First-principles data

Crystal, System, Theory, Remark, +1/0 CTL referenced to the VBM of amorphous InGaZnO₄ [eV]
an O vacancy with added N near the interface of amorphous SiO2 on amorphous InGaZnO4, 2.2 Å into the amorphous InGaZnO4 from interface 1, TASK, one site in one model; a metastable level in HSE06; the glass itself may hold the carrier; includes a wider rearrangement of the stack; the same calculation in HSE06 missed its lab check, 0.41